Simulation summary

When HfSnO4 (space group Pmmm) (on the lattice of HfTiO4) is calculated with LDA, the harmonic mean of the directional hole effective masses is 1.552 m₀. We ran LDA on Ge4NF4Cl (space group Cm) (remark: doubtful: it relaxed to a cell whose proportions differ from the given one's by over 8%) and found that its harmonic mean of the directional hole effective masses is 0.924 m₀. When HfCa2O4 (space group Pbam) is calculated with PBE, the harmonic mean of the directional hole effective masses is 1.513 m₀. We ran revTPSS on Al5PAs4 (space group R3m) (+0.5% biaxial strain in the (0001) plane) and found that its harmonic mean of the directional hole effective masses is 0.282 m₀, its E_strained − E_unstrained is 0.575 meV atom⁻¹ and its mean in-plane stress σ∥ (positive = tensile) is 0.822 GPa.